Calculated properties

a-InGaO (In:Ga = 3:1), metal with a share of the trapped electrons at interstitial H (charge -1; with two electrons trapped on metals) | LAK ΔSCF on r2SCAN geometries (remark: not checked against measurements; a learned potential made the glass; most sites may ionize in a larger cell; some sites aren't minima in HSE06; most sites include a lasting rearrangement of the glass; most sites are probably less stable than at charge +1) | 1σ scatter in ΔEB(In 3d) over 48 sites where the atom is In: 0.26 eV
third transition state in the aqueous cleavage of the Si-O bond of Si(OH)3-OHf(OH)3 (a cluster model of a silicate of Hf) by F⁻, 3 further explicit waters, etchant at 1 mol/L, associative path; at this point: Si-O breaks | ωB97M-V/SMD//B3LYP-D4 | Si–O(leaving group) Wiberg bond index: 0.24 | IAO net charge q(Si) of the central atom: 1.92 e | partial charge on the leaving oxygen from intrinsic atomic orbital analysis: -0.84 e
monoclinic HfO2 in P21/c, Mg on Hf's site next to Zr on Hf's site, charge -1, spin 1/2, about C1 symmetry, nucleus: Hf with 7 O at 2.03 to 2.21 Å, 2.16 Å from the atom with the most spin | HSE06 hybrid DFT (remark: this charge is never the stable one; the isotropic part lacks core polarization) | isotropic component of the ¹⁷⁷Hf hyperfine tensor: -19.5 MHz | ¹⁷⁷Hf anisotropic hyperfine parameter b (A∥ = a + 2b): -0.87 MHz
clean c-TaN(100) with a distorted structure, P atom (bonded to N and 2 Ta of the surface) of reacted PCl3 (split into P (on N and Ta) and 3 × Cl (on Ta)), 0.65 nm⁻² coverage | r2SCAN ΔSCF on r2SCAN+rVV10 geometries (remark: not checked against measurements; the thin slab distorts; the surface is metastable, as it has a lower form; the slab is probably too thin, so it may be 0.4 eV off; other products may be lower) | shift in P 2p3/2 core ionisation energy (binding energy plus adsorbate-free surface work function) relative to phosphorus attached to 3 Cl in PCl3 gas: -7.60 eV | P 2p3/2 binding-energy shift excluding final-state relaxation, with the pre-adsorption surface work function added (reference: P bonded to 3 Cl in gas-phase PCl3): -4.11 eV | final-state (FS) term of the P 2p3/2 CLS (ref. P bound to 3 Cl in PCl3 gas, adsorbate-free surface WF added): -3.49 eV
thermal CoAl ALD (substrate: Al/Co-terminated CoAl(110), first pulse: CoH(PF3)4, second pulse: Al(CH3CH(CH2)CH3)3), doses: 10 Pa for 2 s then 100 Pa for 10 s, with 5 s purges | a mean-field microkinetic model on r2SCAN+rVV10//rev-vdW-DF2 (worse than guessing on published processes) (remark: this model missed its lab check; growth from the precursor alone may be false; the slab's lower magnetic state isn't used; no growth of CoAl, with solid AlF3 favoured; that may be false, as this functional puts deposition too far uphill) | net growth per cycle of aluminum at a deposition temperature of 300 °C: 0.00 atoms/nm² | net growth per cycle of cobalt at a deposition temperature of 300 °C: 0.0073 atoms/nm²
gaseous La(NH2)(NEtMe)2, name: amidobis(ethylmethylamido)lanthanum | ωB97X-D3(BJ) | distance from central La to ligand N: 2.320 Å | minimum N-La-N angle: 118 deg | largest N–La–N bond angle: 121 deg
Ca and Ti co-doped wurtzite Al0.67Sc0.33N (8.33% and 8.33% of cation sites, respectively), unstressed single-domain crystal, disorder represented by a single Al24Sc16Ti4Ca4N48 quasirandom cell | HSE06 hybrid DFT (remark: the same calculation in r2SCAN+rVV10 missed its lab check; uncertain, as one strain is very soft; functionals disagree widely) | piezoelectric charge coefficient (d33): 39.4 pm/V
HfO4Zr in Pc, defect pair of a substitutional Sr impurity at the Hf site and a substitutional Ta impurity at the Hf site, atomically ordered alloy, global-minimum geometry for each charge state q | HSE06 hybrid DFT (remark: the supercell may bias an open shell's anisotropy; not checked against measurements) | minimum eigenvalue of the elastic dipole tensor P(q = -2), electron chemical potential at the VBM (positive for a defect that expands the host): 11.4 eV | middle principal elastic dipole moment at charge -2, Fermi level at VBM (sign convention: positive expands the crystal): 19.4 eV | largest elastic dipole eigenvalue at charge -2, Fermi energy at the valence-band maximum (positive if the lattice expands): 24.1 eV
transition state of the gas-phase protolysis Sc(Me-amd)Cp2 + HCl → Sc(Me-amd)CpCl + CpH, singlet path; Me-amd: N,N'-dimethylacetamidinate | ωB97X-D3(BJ) | length of the forming H–C bond: 1.42 Å | MBO(H···C) for the bond being formed: 0.36
MgO in Fm-3m, defect pair of a substitutional B impurity at the Mg site and a substitutional Ga impurity at the Mg site, charge 0, Cs symmetry, local vibrational mode: the 3rd highest of 3, mainly a stretch of Ga-B | r2SCAN meta-GGA (remark: its lab check passed, but had no case like this; may lie within the host's longitudinal optical band) | ¹¹B→¹⁰B isotope shift of the harmonic frequency for the defect's B atom: 6.9 cm⁻¹
the reaction ScBr3* + Al* → ScBr2* + AlBr* on Al/Sc-terminated Al3Sc(111) precovered with 16.4 Al per nm², 1.16 nm² cell | harmonic transition-state theory on RPBE//rev-vdW-DF2 (remark: the surface itself rearranges; the layer rearranges into a lower form than its reference; an adsorbed state may be short-lived; may be too fast, as any rise to the separated fragments isn't counted) | log10 k_fwd (s⁻¹ per site, unit coverages) at 200 °C: 4.4 | log10 k_fwd (s⁻¹ per site, unit coverages) at 300 °C: 5.8 | log10 k_fwd (s⁻¹ per site, unit coverages) at 400 °C: 6.8
Ni(CH2CHCH2)2(ad) → Ni(CH2CHCH2)(CH2CHCH)(ad) + H(ad) on Al/Ni-terminated NiAl(110) precovered with CH3 at 6.4 × 10¹⁴ cm⁻², supercell area of 0.94 nm² | RPBE//rev-vdW-DF2 (remark: the barrier may be far too high, as the path may not begin at the reactant's lowest pose; the reactant is unbound in this method, so this means little) | activation barrier relative to the adsorbed reactant: 2.43 eV
Ca and Zr co-doped wurtzite Al0.75Sc0.25N (8.33% and 8.33% of cation sites, respectively), fully relaxed, one Al28Sc12Zr4Ca4N48 SQS, lowest unconstrained polarization switching pathway found for 48 f.u. | HSE06 on r2SCAN+rVV10 geometries (remark: not checked against measurements) | barrier height for polarization switching: 47.4 meV per formula unit
zinc-blende GaP in F-43m, substitutional Mo impurity at the Ga site, total magnetic moment 1 μB for q = 0 and 0 μB for q = -1 | HSE06 hybrid DFT | mass-weighted atomic displacement between the relaxed 0 and -1 charge states: 0.95 amu^½ Å | ΔR_max between charge states 0 and -1: 0.03 Å
Te at the Σ3 (111)[1-10] symmetric tilt grain boundary in fcc Cu, one solute atom per 0.66 nm² | r2SCAN meta-GGA (remark: not checked against measurements) | energy change on moving the solute from a substitutional site in bulk Cu to its most stable site on either fracture surface: -2.78 eV
Nb at the coincidence interface of Rh(111) with β-Si3N4(0001), one solute atom per 1.56 nm², matched at 25:3 surface cells, rotated by 30°, Si3N4 strained by 2% and 2% | RPBE (remark: the same calculation in r2SCAN missed its lab check; an idealized interface, with no sites tried inside the Si3N4; the fracture surfaces are metastable; includes a transfer of charge that parted faces wouldn't have) | Rice-Wang embrittlement energy per solute atom, signed negative for embrittlers and positive for cohesion enhancers, solute ending up on the Si3N4 fracture surface: 2.65 eV
the reaction HCl* → Cl* + H* on Ni/Si-terminated NiSi(111) precovered with 6.9 Cl per nm², 1.16 nm² cell | harmonic transition-state theory on optB88-vdW//rev-vdW-DF2 (remark: the same calculation in rev-vdW-DF2 missed its lab check on clean surfaces' barriers; the layer rearranges into a higher form than its reference, and a lower one may exist) | log10 kb (s⁻¹ per site, unit coverages) at 300 °C: 4.5
aqueous cleavage of the Si-B bond of SiH2(OH)-BH3⁻ (a cluster model of boron-doped silicon) by acid hydrolysis with H3O⁺, direct mechanism with no adduct intermediate, 3 additional explicit waters, etchant concentration 1 mol/L | PBE0-D3(BJ)/SMD//B3LYP-D4 (remark: this method missed its lab check; probably too high, as the hydronium must stay beside the bond) | ΔG‡ at 25 °C (maximum rise in G from the reactants or any prior minimum): 63.2 kJ mol⁻¹ | log10 of the per-bond transition state theory rate in s⁻¹ at 25 °C in 1 M etchant: 1.7
polar orthorhombic (Pca21) ZrO2 with Mg on 6.25% of the cation sites and compensating vacancies on 3.12% of the O sites, (001) film at +2% biaxial strain, one quasi-random Zr30Mg2O62 cell, uniform polarization reversal through the tetragonal structure | HSE06 on r2SCAN+rVV10 geometries (remark: the tetragonal structure is distorted) | computed energy gap (at the transition state): 5.49 eV
bare bixbyite-type Y2O3(111), top Y atom (originally bonded to 5 O) carrying 3 Cl and 2 PEt3 (the surface has 3 H on its O atoms), 1.94 nm² supercell | r2SCAN+rVV10 (remark: a state may be metastable) | Bader atomic charge of Y: 2.15 e | Σq_Bader over the ligands: -2.37 e | outward movement of the Y atom: 1.59 Å | shortest yttrium–surface bond length: 2.12 Å | CN of Y to the surface (remaining bonds, excluding ligands): 2
α-Al2O3 in R-3c, substitutional As impurity at the Al site, total magnetic moment 1 μB for q = -1 and 0 μB for q = -2 | HSE06 hybrid DFT (remark: such energies were too low in their lab check) | vertical luminescence energy for conduction-band electron capture, initial defect charge -1: 0.22 eV | vertical photoionisation energy for electron release from charge state -2: 3.44 eV | Eem for hole capture at q = -2 (vertical, if radiative): 4.68 eV | vertical optical transition energy for hole ionization at q = -1: 7.89 eV
ferroelectric LiTaO3 in R3c, Nb on Li's site | HSE06 hybrid DFT (remark: less sure for a partly filled d or f shell; a charge may not be stable; the host's gap is unsure) | E(0/-) - E_VBM: 4.82 eV | E_CBM - E(0/-): 0.61 eV | E(-/2-) - E_VBM: 4.83 eV | E_CBM - E(-/2-): 0.59 eV
monoclinic HfO2(001) between Ti3AlC(001) electrodes, Nb on Hf's site (2.2 Å into the monoclinic HfO2(001) from the electrode's outer plane; nearest its centre are Nb at 0.0 Å, O at 1.9 Å and O at 2.0 Å) in a stack | PBEsol on r2SCAN geometries (remark: atoms' shifts narrowly missed their lab check; one small model of the interface; the stack's own moments are left out) | defect-induced Hf 4f core-level binding energy shift (initial-state approximation, single atom at 3.7 Å from the defect centre, higher-valued of 2 groups there): 0.02 eV | initial-state Ti 2p BE with the defect minus that without it, for one atom 3.9 Å from the defect center: 0.05 eV
NF3 on GaN(0001) terminated by a 3:1 mix of NH2 and NH3 on the top Ga atoms, coverage 0.95 × 10¹⁴ cm⁻², molecular state | rev-vdW-DF2//r2SCAN+rVV10 (remark: not checked against measurements; the slab has an unscreened polarization field) | Ead (negative values indicate attraction to the surface): -0.14 eV